Task: estimate the revPBE result for Rb2NaScF6 (space group Fm-3m).
Answer: cell volume per atom 18 Å³/atom

Q: What does DFT-r2SCAN give for ordered Sn0.6Si0.2Ge0.2 (space group Pm, monoclinic)?
A: The cell volume per atom is 29 Å³/atom.

Q: What does PET-OMAD-S (machine-learned potential) give for Rh2SbSe8 (space group P-1, triclinic)?
A: The cell volume per atom is 21 Å³/atom.

Task: estimate the DFT-PBEsol result for WNbCsO6 (space group Imma, orthorhombic).
Answer: cell volume per atom 16 Å³/atom